Relaxed structures from a DFT study of Ni at the Σ3 (112)[1-10] symmetric tilt grain boundary in fcc Al

They can include metastable forms and reference structures, such as a clean host or a free molecule. Learned potentials proposed many of the starting structures, and made any amorphous part.

A slab (Al127), relaxed in r2SCAN with the first 16 atoms held:
127
Lattice="5.6493 6.9189 0 -5.6493 6.9189 0 0 0 38.37" pbc="T T F"
Al -4.946 6.521 17.915
Al -2.121 6.521 17.915
Al 0.703 6.521 17.915
Al 3.528 6.521 17.915
Al -0.709 1.93 18.584
Al -3.534 8.849 18.584
Al -0.709 8.849 18.584
Al 2.116 8.849 18.584
Al -3.534 4.887 19.699
Al -0.709 4.887 19.699
Al 2.116 4.887 19.699
Al -0.709 11.806 19.699
Al -2.121 2.718 20.741
Al 0.703 2.717 20.741
Al -2.121 9.637 20.741
Al 0.703 9.637 20.741
Al 0.727 1.97 6.459
Al -2.098 8.889 6.459
Al 0.729 8.89 6.46
Al 3.551 8.888 6.46
Al -0.686 4.229 7.238
Al 2.137 4.228 7.239
Al -0.686 11.147 7.239
Al 2.138 11.148 7.236
Al -4.926 6.533 7.937
Al -2.102 6.533 7.936
Al 0.723 6.532 7.936
Al 3.548 6.533 7.94
Al -0.685 1.935 8.891
Al -3.509 8.855 8.888
Al -0.684 8.854 8.889
Al 2.141 8.854 8.889
Al -2.099 4.243 9.699
Al 0.726 4.243 9.699
Al -2.099 11.161 9.7
Al 0.727 11.162 9.699
Al -3.514 6.555 10.459
Al -0.69 6.554 10.461
Al 2.136 6.554 10.461
Al 4.96 6.554 10.461
Al 0.721 1.935 11.305
Al -2.104 8.852 11.305
Al 0.721 8.853 11.305
Al 3.545 8.852 11.306
Al -0.699 4.251 12.123
Al 2.126 4.251 12.123
Al -0.698 11.17 12.121
Al 2.127 11.17 12.123
Al -4.938 6.552 12.931
Al -2.114 6.552 12.933
Al 0.711 6.552 12.933
Al 3.536 6.552 12.93
Al -0.702 1.933 13.746
Al -3.526 8.853 13.747
Al -0.701 8.853 13.747
Al 2.124 8.852 13.748
Al -2.117 4.238 14.563
Al 0.707 4.239 14.563
Al -2.117 11.159 14.562
Al 0.707 11.159 14.563
Al -3.532 6.541 15.405
Al -0.706 6.542 15.406
Al 2.118 6.541 15.405
Al 4.943 6.541 15.404
Al 0.703 1.927 16.172
Al -2.12 8.847 16.173
Al 0.705 8.847 16.173
Al 3.528 8.845 16.172
Al -0.705 4.226 16.99
Al 2.119 4.227 16.99
Al -0.705 11.147 16.993
Al 2.121 11.145 16.991
Al -3.532 7.293 21.244
Al -0.706 7.294 21.227
Al 2.117 7.295 21.243
Al 4.942 7.294 21.245
Al -2.122 5.058 22.184
Al 0.706 5.059 22.186
Al 3.528 5.055 22.193
Al 0.703 11.975 22.194
Al -0.708 2.739 23.1
Al 2.122 2.744 23.103
Al -0.706 9.658 23.101
Al 2.116 9.659 23.101
Al -2.114 7.35 23.784
Al 0.708 7.348 23.781
Al -4.939 7.354 23.776
Al 3.532 7.351 23.778
Al -0.698 5.069 24.636
Al -0.7 11.987 24.64
Al -3.529 5.065 24.654
Al 2.132 5.067 24.652
Al -2.11 2.751 25.504
Al 0.715 2.756 25.5
Al -2.11 9.677 25.511
Al 0.719 9.673 25.512
Al -3.519 7.37 26.25
Al -0.69 7.389 26.263
Al 2.132 7.373 26.25
Al 4.955 7.367 26.259
Al -2.091 5.059 27.083
Al 0.719 5.06 27.079
Al 3.57 5.055 27.101
Al 0.708 11.975 27.104
Al 2.128 2.743 27.96
Al -0.685 2.753 27.954
Al -0.684 9.73 27.995
Al 2.155 9.657 27.962
Al -4.94 7.32 28.708
Al 3.578 7.319 28.712
Al -2.083 7.368 28.687
Al 0.722 7.369 28.687
Al -3.525 5.047 29.489
Al -0.68 5.053 29.506
Al 2.162 5.055 29.484
Al -2.094 2.745 30.471
Al 0.723 2.745 30.477
Al -2.084 9.683 30.453
Al 0.706 9.687 30.46
Al -3.492 7.369 31.124
Al -0.684 7.355 31.137
Al 2.129 7.375 31.122
Al 4.972 7.367 31.091
Al 3.561 5.121 31.831
Al -2.102 5.104 31.935
Al 0.74 5.107 31.93
Al 0.742 12.035 31.854

A slab (Al127), relaxed in r2SCAN with the first 16 atoms held:
127
Lattice="5.6493 6.9189 0 -5.6493 6.9189 0 0 0 38.37" pbc="T T F"
Al -4.946 6.521 17.915
Al -2.121 6.521 17.915
Al 0.703 6.521 17.915
Al 3.528 6.521 17.915
Al -0.709 1.93 18.584
Al -3.534 8.849 18.584
Al -0.709 8.849 18.584
Al 2.116 8.849 18.584
Al -3.534 4.887 19.699
Al -0.709 4.887 19.699
Al 2.116 4.887 19.699
Al -0.709 11.806 19.699
Al -2.121 2.718 20.741
Al 0.703 2.717 20.741
Al -2.121 9.637 20.741
Al 0.703 9.637 20.741
Al 0.725 1.973 6.46
Al -2.097 8.89 6.462
Al 0.728 8.891 6.46
Al 3.552 8.891 6.461
Al -0.686 4.231 7.237
Al 2.138 4.23 7.24
Al -0.686 11.15 7.24
Al 2.137 11.15 7.239
Al -4.926 6.536 7.937
Al -2.101 6.534 7.936
Al 0.723 6.535 7.938
Al 3.548 6.536 7.94
Al -0.684 1.939 8.892
Al -3.509 8.857 8.89
Al -0.684 8.856 8.89
Al 2.138 8.857 8.891
Al -2.1 4.247 9.7
Al 0.725 4.246 9.7
Al -2.099 11.164 9.701
Al 0.726 11.165 9.7
Al -3.516 6.557 10.46
Al -0.69 6.556 10.46
Al 2.134 6.556 10.461
Al 4.96 6.556 10.46
Al 0.72 1.936 11.306
Al -2.105 8.855 11.305
Al 0.721 8.856 11.305
Al 3.544 8.855 11.307
Al -0.7 4.254 12.123
Al 2.124 4.254 12.123
Al -0.699 11.172 12.121
Al 2.125 11.173 12.122
Al -4.94 6.554 12.931
Al -2.114 6.555 12.931
Al 0.711 6.555 12.931
Al 3.535 6.553 12.931
Al -0.701 1.935 13.746
Al -3.527 8.855 13.746
Al -0.703 8.855 13.746
Al 2.122 8.854 13.747
Al -2.118 4.241 14.561
Al 0.707 4.242 14.563
Al -2.117 11.161 14.562
Al 0.708 11.161 14.562
Al -3.533 6.543 15.405
Al -0.708 6.544 15.406
Al 2.118 6.543 15.406
Al 4.943 6.544 15.403
Al 0.703 1.929 16.172
Al -2.121 8.847 16.172
Al 0.704 8.848 16.172
Al 3.529 8.848 16.17
Al -0.706 4.227 16.99
Al 2.12 4.228 16.99
Al -0.704 11.147 16.988
Al 2.12 11.146 16.991
Al -3.533 7.295 21.247
Al -0.705 7.297 21.244
Al 2.117 7.296 21.242
Al 4.942 7.295 21.243
Al -2.123 5.055 22.19
Al 0.704 5.057 22.183
Al 3.526 5.056 22.19
Al 0.7 11.972 22.189
Al -0.709 2.736 23.101
Al 2.118 2.735 23.101
Al -0.706 9.655 23.103
Al 2.117 9.655 23.099
Al -4.943 7.347 23.782
Al -2.117 7.348 23.783
Al 0.711 7.349 23.784
Al 3.533 7.349 23.785
Al -3.525 5.061 24.642
Al -0.698 5.06 24.643
Al -0.702 11.981 24.648
Al 2.126 5.061 24.651
Al -2.112 2.748 25.517
Al 0.706 2.755 25.51
Al -2.112 9.67 25.508
Al 0.722 9.674 25.509
Al -3.525 7.371 26.251
Al -0.689 7.371 26.255
Al 2.134 7.366 26.277
Al 4.951 7.366 26.271
Al -2.099 5.052 27.074
Al 0.735 5.065 27.101
Al 3.549 5.054 27.102
Al 0.713 11.983 27.103
Al 2.117 2.756 27.945
Al -0.665 9.672 27.944
Al -0.692 2.749 27.964
Al 2.138 9.664 27.967
Al 3.554 7.341 28.734
Al -4.922 7.363 28.709
Al -2.092 7.373 28.67
Al 0.733 7.366 28.71
Al -3.499 5.061 29.493
Al -0.685 5.06 29.494
Al 2.166 5.033 29.574
Al -0.701 11.954 29.58
Al -2.097 9.678 30.382
Al -2.097 2.717 30.496
Al 0.725 2.746 30.514
Al 0.733 9.66 30.529
Al -3.466 7.4 31.11
Al -0.714 7.4 31.115
Al 2.139 7.313 31.183
Al 4.988 7.32 31.178
Al -2.087 5.122 31.925
Al 0.643 5.125 31.909
Al 0.833 12.049 31.913

A slab (Al127), relaxed in r2SCAN with the first 16 atoms held:
127
Lattice="5.6493 6.9189 0 -5.6493 6.9189 0 0 0 38.37" pbc="T T F"
Al -4.946 6.521 17.915
Al -2.121 6.521 17.915
Al 0.703 6.521 17.915
Al 3.528 6.521 17.915
Al -0.709 1.93 18.584
Al -3.534 8.849 18.584
Al -0.709 8.849 18.584
Al 2.116 8.849 18.584
Al -3.534 4.887 19.699
Al -0.709 4.887 19.699
Al 2.116 4.887 19.699
Al -0.709 11.806 19.699
Al -2.121 2.718 20.741
Al 0.703 2.717 20.741
Al -2.121 9.637 20.741
Al 0.703 9.637 20.741
Al 0.643 2.005 6.494
Al 0.834 8.933 6.493
Al 3.562 8.921 6.479
Al 2.143 4.191 7.208
Al -0.661 11.117 7.215
Al -3.465 4.284 7.279
Al -0.713 4.281 7.278
Al -4.919 6.543 7.898
Al 0.739 6.539 7.889
Al 3.558 6.514 7.918
Al -2.091 6.556 8.034
Al -3.48 8.834 8.822
Al -0.699 8.836 8.817
Al -0.683 1.94 8.904
Al 2.153 8.86 8.905
Al 0.738 4.244 9.688
Al -2.089 4.253 9.726
Al -2.091 11.139 9.663
Al 0.731 11.161 9.687
Al 2.143 6.546 10.45
Al 4.964 6.549 10.452
Al -3.526 6.555 10.472
Al -0.659 6.553 10.473
Al 0.738 1.944 11.294
Al 3.552 8.849 11.322
Al -2.098 8.852 11.293
Al 0.715 8.862 11.292
Al -0.685 4.253 12.131
Al 2.137 4.251 12.111
Al -0.696 11.169 12.113
Al 2.127 11.173 12.133
Al -4.939 6.557 12.93
Al -2.109 6.553 12.932
Al 0.725 6.558 12.931
Al 3.541 6.551 12.922
Al -0.693 1.935 13.744
Al -3.52 8.856 13.737
Al -0.7 8.856 13.739
Al 2.127 8.854 13.745
Al -2.113 4.239 14.562
Al 0.714 4.24 14.561
Al -2.115 11.161 14.56
Al 0.708 11.159 14.563
Al -3.528 6.543 15.401
Al -0.703 6.543 15.399
Al 2.121 6.545 15.402
Al 4.942 6.545 15.401
Al 0.707 1.93 16.175
Al -2.119 8.849 16.17
Al 0.704 8.845 16.171
Al 3.531 8.847 16.17
Al -0.703 4.229 16.99
Al 2.12 4.228 16.99
Al -0.705 11.146 16.99
Al 2.12 11.146 16.989
Al -3.532 7.296 21.247
Al -0.707 7.296 21.243
Al 2.118 7.295 21.242
Al 4.941 7.296 21.249
Al -2.122 5.056 22.187
Al 0.703 5.056 22.188
Al 3.528 5.056 22.191
Al 0.702 11.975 22.19
Al -0.709 2.736 23.098
Al 2.116 2.735 23.098
Al -0.708 9.655 23.099
Al 2.115 9.655 23.098
Al -4.943 7.349 23.786
Al -2.118 7.348 23.784
Al 0.707 7.349 23.784
Al 3.531 7.348 23.785
Al -3.529 5.061 24.643
Al -0.703 5.062 24.642
Al 2.121 5.061 24.641
Al -0.703 11.979 24.643
Al -2.115 2.752 25.51
Al 0.71 2.752 25.511
Al -2.115 9.669 25.51
Al 0.709 9.671 25.51
Al -3.524 7.369 26.265
Al -0.699 7.369 26.267
Al 2.126 7.37 26.264
Al 4.95 7.369 26.266
Al -2.103 5.057 27.092
Al 0.722 5.057 27.093
Al 3.546 5.056 27.093
Al 0.721 11.976 27.092
Al -0.691 2.756 27.959
Al 2.133 2.756 27.957
Al -0.69 9.675 27.959
Al 2.134 9.675 27.959
Al -4.923 7.366 28.699
Al -2.097 7.365 28.698
Al 0.727 7.366 28.698
Al 3.551 7.366 28.698
Al -3.505 5.055 29.51
Al -0.68 5.055 29.51
Al 2.142 5.055 29.51
Al -0.681 11.975 29.511
Al -2.1 2.737 30.481
Al 0.723 2.737 30.479
Al -2.101 9.656 30.476
Al 0.724 9.657 30.48
Al -3.507 7.349 31.152
Al -0.682 7.349 31.152
Al 2.141 7.349 31.152
Al 4.967 7.35 31.155
Al -2.094 5.092 31.946
Al 0.732 5.091 31.948
Al 3.555 5.093 31.946
Al 0.731 12.013 31.947

A slab (Al127), relaxed in r2SCAN with the first 16 atoms held:
127
Lattice="5.6493 6.9189 0 -5.6493 6.9189 0 0 0 38.37" pbc="T T F"
Al -4.946 6.521 17.915
Al -2.121 6.521 17.915
Al 0.703 6.521 17.915
Al 3.528 6.521 17.915
Al -0.709 1.93 18.584
Al -3.534 8.849 18.584
Al -0.709 8.849 18.584
Al 2.116 8.849 18.584
Al -3.534 4.887 19.699
Al -0.709 4.887 19.699
Al 2.116 4.887 19.699
Al -0.709 11.806 19.699
Al -2.121 2.718 20.741
Al 0.703 2.717 20.741
Al -2.121 9.637 20.741
Al 0.703 9.637 20.741
Al 0.726 1.968 6.458
Al -2.097 8.887 6.462
Al 0.729 8.889 6.46
Al 3.553 8.888 6.457
Al -0.685 4.228 7.237
Al 2.139 4.227 7.239
Al -0.684 11.148 7.237
Al 2.14 11.147 7.235
Al -4.924 6.532 7.936
Al -2.101 6.532 7.938
Al 0.724 6.533 7.939
Al 3.55 6.533 7.938
Al -0.683 1.935 8.888
Al -3.508 8.854 8.889
Al -0.683 8.855 8.89
Al 2.143 8.855 8.888
Al -2.098 4.243 9.699
Al 0.728 4.243 9.7
Al -2.097 11.162 9.7
Al 0.728 11.163 9.698
Al -3.513 6.554 10.46
Al -0.689 6.555 10.461
Al 2.137 6.555 10.461
Al 4.96 6.555 10.46
Al 0.721 1.934 11.305
Al -2.103 8.853 11.305
Al 0.722 8.854 11.304
Al 3.547 8.854 11.304
Al -0.698 4.252 12.123
Al 2.128 4.252 12.123
Al -0.697 11.172 12.122
Al 2.127 11.171 12.121
Al -4.938 6.553 12.93
Al -2.113 6.553 12.931
Al 0.712 6.553 12.931
Al 3.537 6.553 12.931
Al -0.7 1.935 13.745
Al -3.525 8.854 13.746
Al -0.7 8.854 13.746
Al 2.125 8.854 13.746
Al -2.116 4.241 14.562
Al 0.708 4.241 14.565
Al -2.115 11.16 14.564
Al 0.709 11.161 14.563
Al -3.529 6.544 15.404
Al -0.707 6.543 15.406
Al 2.119 6.544 15.404
Al 4.944 6.543 15.406
Al 0.705 1.928 16.172
Al -2.119 8.847 16.172
Al 0.705 8.847 16.172
Al 3.53 8.846 16.171
Al -0.705 4.227 16.991
Al 2.121 4.228 16.992
Al -0.704 11.147 16.992
Al 2.122 11.146 16.989
Al -3.53 7.294 21.238
Al -0.706 7.292 21.229
Al 2.115 7.296 21.229
Al 4.941 7.297 21.238
Al -2.121 5.055 22.187
Al 0.704 5.058 22.186
Al 3.527 5.061 22.185
Al 0.704 11.978 22.189
Al -0.704 2.738 23.096
Al 2.119 2.742 23.101
Al -0.704 9.662 23.1
Al 2.118 9.659 23.094
Al -4.939 7.354 23.785
Al -2.114 7.351 23.772
Al 0.707 7.353 23.773
Al 3.535 7.352 23.774
Al -3.524 5.067 24.644
Al -0.697 5.064 24.64
Al 2.125 5.067 24.637
Al -0.699 11.987 24.639
Al -2.109 2.762 25.5
Al 0.722 2.762 25.512
Al -2.108 9.677 25.505
Al 0.71 9.679 25.513
Al -3.524 7.374 26.246
Al -0.686 7.372 26.247
Al 2.133 7.378 26.244
Al 4.952 7.378 26.241
Al -2.097 5.079 27.081
Al 0.731 5.066 27.085
Al 3.547 5.064 27.079
Al 0.718 11.981 27.088
Al -0.688 2.766 27.951
Al 2.153 2.754 27.978
Al -0.695 9.674 27.976
Al 2.145 9.681 27.951
Al -4.927 7.363 28.686
Al -2.095 7.394 28.687
Al 0.74 7.361 28.685
Al 3.554 7.369 28.686
Al 2.179 5.036 29.516
Al -3.502 5.074 29.503
Al -0.686 5.072 29.502
Al -0.715 11.954 29.516
Al -2.099 2.765 30.459
Al 0.74 2.771 30.457
Al 0.713 9.682 30.455
Al -3.486 7.389 31.112
Al -0.703 7.39 31.114
Al 2.142 7.405 31.127
Al 4.967 7.406 31.127
Al -2.099 5.078 31.938
Al 0.748 5.132 31.918
Al 3.556 5.185 31.927
Al 0.705 12.044 31.925

A slab (Al127Ni), relaxed in r2SCAN with the first 16 atoms held:
128
Lattice="5.6493 6.9189 0 -5.6493 6.9189 0 0 0 38.37" pbc="T T F"
Al -4.946 6.521 17.915
Al -2.121 6.521 17.915
Al 0.703 6.521 17.915
Al 3.528 6.521 17.915
Al -0.709 1.93 18.584
Al -3.533 8.849 18.584
Al -0.709 8.849 18.584
Al 2.116 8.849 18.584
Al -3.533 4.887 19.699
Al -0.709 4.887 19.699
Al 2.116 4.887 19.699
Al -0.709 11.806 19.699
Al -2.121 2.717 20.74
Al 0.703 2.718 20.74
Al -2.121 9.636 20.74
Al 0.703 9.636 20.74
Al 0.727 1.968 6.458
Al -2.097 8.887 6.46
Al 0.729 8.888 6.46
Al 3.552 8.886 6.458
Al -0.685 4.226 7.237
Al 2.139 4.227 7.236
Al -0.685 11.146 7.238
Al 2.139 11.146 7.237
Al -4.925 6.531 7.936
Al -2.1 6.531 7.937
Al 0.725 6.531 7.937
Al 3.548 6.531 7.937
Al -0.683 1.934 8.888
Al -3.508 8.853 8.888
Al -0.683 8.854 8.89
Al 2.142 8.853 8.889
Al -2.097 4.242 9.699
Al 0.728 4.241 9.698
Al -2.097 11.161 9.699
Al 0.728 11.161 9.699
Al -3.512 6.554 10.459
Al -0.688 6.553 10.46
Al 2.136 6.553 10.46
Al 4.961 6.553 10.46
Al 0.722 1.933 11.304
Al -2.103 8.851 11.305
Al 0.723 8.852 11.305
Al 3.547 8.852 11.305
Al -0.697 4.25 12.122
Al 2.127 4.251 12.122
Al -0.697 11.17 12.123
Al 2.128 11.17 12.122
Al -4.937 6.553 12.931
Al -2.112 6.552 12.931
Al 0.712 6.552 12.931
Al 3.536 6.552 12.932
Al -0.7 1.934 13.746
Al -3.525 8.852 13.746
Al -0.701 8.852 13.746
Al 2.126 8.853 13.746
Al -2.115 4.24 14.562
Al 0.709 4.239 14.563
Al -2.116 11.157 14.563
Al 0.709 11.158 14.562
Al -3.53 6.542 15.404
Al -0.705 6.542 15.404
Al 2.119 6.542 15.405
Al 4.944 6.542 15.406
Al 0.705 1.927 16.172
Al -2.119 8.845 16.171
Al 0.705 8.846 16.172
Al 3.53 8.847 16.172
Al -0.704 4.228 16.991
Al 2.121 4.226 16.99
Al -0.703 11.144 16.99
Al 2.12 11.146 16.989
Al -3.531 7.294 21.238
Al -0.705 7.293 21.229
Al 2.119 7.294 21.236
Al 4.941 7.294 21.233
Al -2.118 5.057 22.189
Al 0.702 5.056 22.188
Al 3.527 5.06 22.183
Al 0.706 11.979 22.183
Al -0.706 2.74 23.105
Al 2.116 2.741 23.096
Al -0.706 9.663 23.094
Al 2.122 9.66 23.097
Al -4.94 7.351 23.779
Al -2.115 7.353 23.777
Al 0.709 7.354 23.777
Al 3.535 7.352 23.78
Al -3.524 5.068 24.641
Al -0.699 5.069 24.645
Al 2.126 5.066 24.635
Al -0.699 11.989 24.631
Al -2.108 2.759 25.517
Al 0.716 2.758 25.518
Al -2.112 9.678 25.496
Al 0.718 9.681 25.496
Al -3.518 7.371 26.251
Al -0.695 7.371 26.252
Al 2.129 7.373 26.252
Al 4.957 7.379 26.265
Al -2.107 5.053 27.083
Al 0.733 5.051 27.082
Al 3.555 5.069 27.075
Al 0.717 11.99 27.077
Al -0.687 9.684 27.92
Al -0.684 2.742 27.989
Al 2.158 2.737 27.967
Al 2.119 9.656 27.969
Al -4.909 7.358 28.718
Al -2.078 7.35 28.693
Al 0.715 7.352 28.69
Al 3.548 7.359 28.715
Al -3.529 5.023 29.488
Al 2.167 5.025 29.486
Al -0.682 5.08 29.469
Al -0.681 11.941 29.515
Al -2.117 2.78 30.521
Al 0.747 2.777 30.526
Al -2.033 9.568 30.484
Al 0.661 9.567 30.479
Ni -0.681 7.25 30.726
Al -3.444 7.362 31.109
Al 2.087 7.364 31.105
Al 4.971 7.36 31.148
Al 3.509 5.09 31.915
Al -2.026 5.227 31.865
Al 0.664 5.232 31.861
Al 0.778 12.003 31.917

A slab (Al127Ni), relaxed in r2SCAN with the first 16 atoms held:
128
Lattice="5.6493 6.9189 0 -5.6493 6.9189 0 0 0 38.37" pbc="T T F"
Al -4.946 6.521 17.915
Al -2.121 6.521 17.915
Al 0.703 6.521 17.915
Al 3.528 6.521 17.915
Al -0.709 1.93 18.584
Al -3.533 8.849 18.584
Al -0.709 8.849 18.584
Al 2.116 8.849 18.584
Al -3.533 4.887 19.699
Al -0.709 4.887 19.699
Al 2.116 4.887 19.699
Al -0.709 11.806 19.699
Al -2.121 2.717 20.74
Al 0.703 2.718 20.74
Al -2.121 9.636 20.74
Al 0.703 9.636 20.74
Al 0.727 1.975 6.464
Al -2.097 8.894 6.464
Al 0.728 8.894 6.463
Al 3.551 8.892 6.463
Al -0.686 4.233 7.241
Al 2.138 4.232 7.242
Al -0.686 11.152 7.241
Al 2.138 11.152 7.24
Al -4.926 6.538 7.94
Al -2.102 6.537 7.939
Al 0.723 6.536 7.939
Al 3.548 6.537 7.941
Al -0.684 1.94 8.893
Al -3.508 8.859 8.892
Al -0.684 8.858 8.892
Al 2.141 8.858 8.892
Al -2.098 4.247 9.702
Al 0.726 4.247 9.701
Al -2.099 11.165 9.703
Al 0.727 11.165 9.702
Al -3.514 6.558 10.462
Al -0.689 6.558 10.463
Al 2.136 6.558 10.463
Al 4.96 6.558 10.462
Al 0.721 1.938 11.307
Al -2.104 8.856 11.307
Al 0.721 8.856 11.307
Al 3.545 8.856 11.308
Al -0.698 4.254 12.124
Al 2.126 4.254 12.125
Al -0.698 11.173 12.125
Al 2.127 11.173 12.125
Al -4.938 6.555 12.933
Al -2.113 6.555 12.934
Al 0.711 6.555 12.934
Al 3.536 6.555 12.932
Al -0.701 1.935 13.748
Al -3.526 8.855 13.749
Al -0.701 8.856 13.748
Al 2.124 8.854 13.749
Al -2.117 4.239 14.564
Al 0.708 4.24 14.564
Al -2.117 11.161 14.564
Al 0.708 11.16 14.565
Al -3.53 6.542 15.407
Al -0.706 6.543 15.407
Al 2.118 6.542 15.406
Al 4.943 6.543 15.406
Al 0.704 1.928 16.172
Al -2.119 8.848 16.174
Al 0.705 8.847 16.174
Al 3.529 8.846 16.173
Al -0.705 4.225 16.99
Al 2.119 4.227 16.991
Al -0.705 11.148 16.993
Al 2.12 11.146 16.991
Al -3.529 7.292 21.23
Al -0.706 7.291 21.233
Al 2.117 7.292 21.23
Al 4.943 7.294 21.226
Al -2.121 5.06 22.186
Al 0.708 5.061 22.187
Al 3.531 5.057 22.185
Al 0.704 11.977 22.186
Al -0.706 2.75 23.092
Al 2.128 2.747 23.099
Al -0.703 9.665 23.11
Al 2.113 9.664 23.099
Al -4.934 7.362 23.756
Al -2.109 7.355 23.779
Al 0.71 7.355 23.776
Al 3.532 7.361 23.755
Al -3.523 5.068 24.637
Al -0.695 5.076 24.644
Al 2.131 5.07 24.637
Al -0.696 11.995 24.641
Al -2.11 2.764 25.49
Al 0.721 2.767 25.491
Al -2.098 9.676 25.526
Al 0.71 9.675 25.529
Al -3.529 7.362 26.246
Al 2.148 7.364 26.247
Al 4.957 7.39 26.204
Al -0.687 7.371 26.272
Al -2.111 5.05 27.093
Al 0.748 5.05 27.093
Al 3.588 5.056 27.09
Al 0.7 11.975 27.089
Al -0.681 2.722 27.94
Al 2.13 2.725 27.943
Al 2.158 9.639 27.941
Al -0.683 9.758 28.029
Al -4.941 7.301 28.67
Al 3.584 7.304 28.673
Al -2.09 7.354 28.695
Al 0.736 7.354 28.695
Ni -0.668 12.119 29.251
Al -3.599 5.019 29.475
Al -0.677 5.018 29.49
Al 2.246 5.022 29.475
Al -2.104 2.681 30.443
Al 0.733 2.681 30.448
Al -2.076 9.659 30.467
Al 0.701 9.665 30.467
Al 4.971 7.256 31.047
Al -3.489 7.32 31.126
Al -0.681 7.316 31.138
Al 2.131 7.322 31.132
Al 3.622 5.067 31.825
Al 0.682 11.989 31.835
Al -2.122 5.032 31.88
Al 0.758 5.034 31.879

A slab (Al127Ni), relaxed in r2SCAN with the first 16 atoms held:
128
Lattice="5.6493 6.9189 0 -5.6493 6.9189 0 0 0 38.37" pbc="T T F"
Al -4.946 6.521 17.915
Al -2.121 6.521 17.915
Al 0.703 6.521 17.915
Al 3.528 6.521 17.915
Al -0.709 1.93 18.584
Al -3.533 8.849 18.584
Al -0.709 8.849 18.584
Al 2.116 8.849 18.584
Al -3.533 4.887 19.699
Al -0.709 4.887 19.699
Al 2.116 4.887 19.699
Al -0.709 11.806 19.699
Al -2.121 2.717 20.74
Al 0.703 2.718 20.74
Al -2.121 9.636 20.74
Al 0.703 9.636 20.74
Al 0.729 1.971 6.46
Al -2.095 8.888 6.461
Al 0.731 8.889 6.459
Al 3.555 8.89 6.459
Al -0.684 4.229 7.238
Al 2.141 4.229 7.239
Al -0.684 11.148 7.239
Al 2.14 11.148 7.238
Al -4.923 6.533 7.937
Al -2.099 6.533 7.937
Al 0.726 6.534 7.938
Al 3.551 6.535 7.938
Al -0.682 1.937 8.89
Al -3.506 8.854 8.89
Al -0.682 8.855 8.89
Al 2.143 8.856 8.89
Al -2.097 4.244 9.699
Al 0.728 4.243 9.7
Al -2.096 11.161 9.7
Al 0.728 11.163 9.7
Al -3.513 6.555 10.46
Al -0.687 6.555 10.46
Al 2.138 6.555 10.46
Al 4.962 6.555 10.46
Al 0.722 1.935 11.305
Al -2.103 8.853 11.305
Al 0.723 8.854 11.305
Al 3.547 8.854 11.306
Al -0.698 4.252 12.122
Al 2.127 4.252 12.123
Al -0.697 11.171 12.123
Al 2.128 11.172 12.122
Al -4.937 6.553 12.931
Al -2.112 6.554 12.932
Al 0.713 6.554 12.931
Al 3.538 6.552 12.93
Al -0.7 1.935 13.746
Al -3.525 8.855 13.746
Al -0.7 8.854 13.746
Al 2.125 8.853 13.746
Al -2.115 4.24 14.562
Al 0.709 4.24 14.563
Al -2.116 11.16 14.562
Al 0.71 11.159 14.563
Al -3.53 6.544 15.405
Al -0.707 6.544 15.406
Al 2.119 6.542 15.405
Al 4.944 6.543 15.404
Al 0.704 1.928 16.173
Al -2.12 8.848 16.172
Al 0.705 8.847 16.173
Al 3.53 8.846 16.171
Al -0.705 4.225 16.99
Al 2.121 4.229 16.991
Al -0.704 11.148 16.991
Al 2.121 11.146 16.99
Al -3.532 7.294 21.237
Al -0.707 7.292 21.233
Al 2.117 7.296 21.238
Al 4.943 7.296 21.238
Al -2.122 5.056 22.184
Al 0.703 5.056 22.183
Al 3.527 5.056 22.184
Al 0.703 11.975 22.184
Al -0.706 2.741 23.098
Al 2.12 2.735 23.102
Al -0.708 9.655 23.103
Al 2.114 9.659 23.098
Al -4.938 7.349 23.779
Al -2.115 7.346 23.779
Al 0.704 7.35 23.78
Al 3.532 7.356 23.772
Al -3.519 5.063 24.642
Al -0.702 5.062 24.644
Al 2.124 5.061 24.637
Al -0.696 11.98 24.634
Al -2.109 2.762 25.506
Al 0.72 2.753 25.512
Al -2.11 9.665 25.52
Al 0.71 9.67 25.514
Al 2.128 7.374 26.242
Al 4.958 7.373 26.239
Al -3.514 7.364 26.266
Al -0.694 7.365 26.271
Al -2.096 5.07 27.114
Al 0.723 5.054 27.075
Al 3.551 5.052 27.054
Al 0.731 11.972 27.073
Al -0.688 2.756 27.948
Al 2.142 9.672 27.947
Al 2.154 2.726 27.997
Al -0.694 9.644 27.994
Al -4.923 7.35 28.697
Al 0.74 7.349 28.698
Al 3.557 7.363 28.661
Al -2.089 7.343 28.753
Al 2.159 5.038 29.44
Al -0.689 11.959 29.444
Al -3.535 5.029 29.551
Al -0.647 5.026 29.552
Al -2.096 2.722 30.462
Al 0.709 2.681 30.481
Al 0.747 9.598 30.483
Al -2.099 9.803 30.697
Al 2.177 7.327 31.142
Al 4.943 7.326 31.142
Al -3.505 7.325 31.177
Al -0.669 7.322 31.18
Ni 3.559 5.323 31.356
Al 0.969 5.01 31.887
Al 0.513 11.937 31.89
Al -2.092 5.064 31.965
